{"compound": "a shorted capacitor of monoclinic (P21/c) Hf0.5Zr0.5O2 (001) between Ir(110) electrodes", "system": "8 cation planes thick, ordered alloy, clamped to the polar phase's lattice, twofold axis a along the polar phase's long axis, fcc Ir strained to fit the film, abrupt single-domain model", "method": "PBEsol on r²SCAN+rVV10 geometries", "remark": "not checked against measurements", "total energy of the capacitor minus that of its polar-film counterpart [meV per formula unit]": -33, "areal interface-plus-field energy relative to the polar capacitor [J m⁻²]": 0.16}
{"compound": "hydroxylated monoclinic ZrO2(-111), with 4.5 bridging OH per nm², after adsorbing 3.0 HCl per nm²", "system": "removal of one surface atom as H2O(g), 1.33 nm² cell", "method": "rev-vdW-DF2//r²SCAN+rVV10", "remark": "not checked against measurements; a rebuilt layer, which a real surface needn't reach; an upper bound", "removal energy of the most easily removed site found, with surface species providing any ligands [eV]": 1.18}
{"compound": "amorphous Ga-Zn oxide (Ga:Zn = 1:5)", "system": "Zn atom (neighbours O at 1.91, 2.02 and 2.03 Å; H at 1.70 Å; nearest metal Zn at 2.79 Å; 1.7 Å from the defect) at an O vacancy holding two H (charge 0; as two H on metals; the missing O was bonded to 1 Ga and 3 Zn; nearest metals Ga at 1.8 Å, Zn at 2.0 Å, Zn at 2.7 Å, Zn at 2.8 Å and Zn at 3.1 Å)", "method": "LAK on r²SCAN geometries", "remark": "such values missed their lab check; a learned potential made the glass", "C_Q(⁶⁷Zn) [MHz]": 18.6, "quadrupolar asymmetry parameter ηQ": 0.68}
{"compound": "ferroelectric orthorhombic HfO2", "system": "N at the O position adjacent to Y at the Hf position, charge +2, at a 3-fold site of O, C1 symmetry, local vibrational mode: the only one", "method": "r2SCAN meta-GGA", "remark": "its lab check passed, but had no case like this", "harm. freq. [cm^-1]": 937, "harmonic LVM frequency (defect nitrogen as ¹⁵N instead of ¹⁴N) [cm^-1]": 916}
{"compound": "zircon-type ZrSiO4", "system": "H at an interstitial site, charge -1, C2h symmetry, local vibrational mode: the highest of 2", "method": "RPBE at r²SCAN's lattice", "remark": "rough, as the stretch pulls hard on its neighbours", "harm. freq. [cm^-1]": 2139}
{"compound": "a-InGaZnO (In:Ga:Zn = 2:1:1)", "system": "O atom (bonded to 3 In and 1 Zn; 3.85 Å from the defect) at an O vacancy with one H 2.1 Å away (charge -1; as H on metal; the missing O was bonded to 2 In and 1 Ga; the metals nearest to the vacant site are Ga at 1.5 Å, In at 1.7 Å, In at 2.3 Å, Ga at 3.8 Å and In at 3.9 Å)", "method": "LAK on r²SCAN geometries", "remark": "such values missed their lab check; a learned potential made the glass; metals trap two of the electrons, and in HSE06 such forms are almost never as stable as charge +1", "¹⁷O NMR quadrupolar coupling parameter C_Q [MHz]": -1.80}
{"compound": "GaP", "space_group": "F-43m", "system": "Ni_i at the core of the undissociated screw dislocation, Burgers vector 1/2⟨110⟩, line along ⟨110⟩, core structure: glide set, reconstructed with a double period, one defect per 15.4 Å of line", "method": "r2SCAN meta-GGA", "distance between nickel and its closest atom in the bulk, charge 0 [Å]": 2.26, "net charge on the nickel atom from Löwdin population analysis, for the bulk defect with total charge 0 [e]": 0.52, "relaxation volume in the bulk, charge state 0 [Å³]": 6.0}
{"compound": "the reaction CH2CC* → CHCC* + H* on Si/Ti-terminated Ti5Si3(0001)", "method": "RPBE//rev-vdW-DF2", "remark": "the program warned about an electronic state", "reaction barrier measured from the adsorbed reactant [eV]": 1.09}
{"compound": "otherwise uncovered (10-10) surface of GaN", "system": "reaction N2H4(g) + H* → N2H3* + H2(g) (exchange with a surface group; the molecule's H atom bonds to the surface group's H atom, and the rest of the molecule stays on the surface) at a surface Ga atom, 1.32 nm² surface cell", "method": "RPBE//r²SCAN+rVV10", "remark": "not checked against measurements", "Ea from the adsorbed state [eV]": 1.81, "transition-state energy relative to the separated reactants [eV]": 0.58, "barrier for the back reaction of the adsorbed products [eV]": 0.52}
{"compound": "parallel GaSe-type InS/SnSe2 heterobilayer (InS on top) in AbC/AbbA stacking", "system": "registry given bottom first, anions in caps, strained to a shared lattice constant a", "method": "rev-vdW-DF2", "remark": "not checked against measurements; sensitive to the choice of valence shells", "van der Waals gap (distance between facing atomic planes) [Å]": 2.939}
{"compound": "the transition state for diffusion of F into the Al-terminated θ-CuAl2(001) surface", "system": "1.4 F atoms/nm², between its most stable site up to 2.15 Å deep and that 2.15 to 5 Å deep", "method": "rev-vdW-DF2", "maximal displacement magnitude among host atoms [Å]": 0.64, "host-lattice distortion energy E_dist [eV]": 0.99}
{"compound": "P42/nmc tetragonal Hf0.5Zr0.5O2, Pr on 18.8% of cation sites, compensating O vacancies on 4.69% of O sites", "system": "0 GPa, Hf13Zr13Pr6O61 quasirandom supercell, single configuration", "method": "r²SCAN+rVV10", "remark": "the tetragonal cell is distorted, and is tetragonal only on average; nearer to cubic than to tetragonal", "mean Pr charge state from Bader partitioning, positive for electron loss [e]": 2.23, "mean Hf charge state from Bader partitioning, positive for electron loss [e]": 2.72, "mean Zr charge state from Bader partitioning, positive for electron loss [e]": 2.68, "mean O charge state from Bader partitioning, positive for electron loss [e]": -1.37}